Calculated properties

When a Cu–Zn defect pair (Cuᵢ–Zn(Si)) in Si-I (charge 0, spin 1/2, about Cs symmetry, nucleus: Si with 4 Si at 2.35 to 2.36 Å, 3.81 Å from the atom with the most spin, mean of 2 alike) is calculated with DD-PBE0 on HSE06 geometries (remark: the isotropic part lacks core polarization), the ²⁹Si isotropic hf coupling (A_xx + A_yy + A_zz)/3 is -5.46 MHz and the axial spin-dipolar term b of the ²⁹Si A-tensor (A∥ = a_iso + 2b) is -2.38 MHz. We ran HSE on a C–Al defect pair (C(Si)–Al(Si)) in beta-Si₃N₄ (charge 0, spin 1/2, about C1 symmetry, nucleus: Si with 4 N at 1.72 to 1.74 Å, 1.72 Å from the atom with the most spin, the higher in isotropic coupling's size of 2 such) (remark: the isotropic part lacks core polarization) and found that its ²⁹Si isotropic hf coupling (A_xx + A_yy + A_zz)/3 is 31.2 MHz and its axial spin-dipolar term b of the ²⁹Si A-tensor (A∥ = a_iso + 2b) is 0.62 MHz.